crystal	space group	system	method	remark	result
GeSi14Sn	P-4m2	-	DFT-PBE	-	effective mass of electrons 0.27 m_0
As3I3ScV	Pm	+1.2% (001) biaxial strain	PBE+D3(BJ)	-	magnetic moment 0.3 Bohr magnetons per atom
Ge4SSe2Te	Pm	+1% uniaxial strain along [100]	PBE0@PBE	-	calculated minimum direct energy gap 1.821 eV
GaSbSe2Te	-	two-dimensional crystal, under an in-plane biaxial strain of +3%	DFT-PBE	doubtful	ionization potential (IP) 5.6 eV